Calculated properties

dysprosium orthotantalate [P2/c], (010)-oriented surface, top layer 2 O, then Dy, from the bulk band edges by r²SCAN (remark: 4f levels left out) -> electron affinity 3.34 eV
Cu2Al2TeS3 [C2], (11-1)-oriented surface, top layer CuAlTeS, then Cu, from the bulk band edges by r²SCAN -> electron affinity 3.90 eV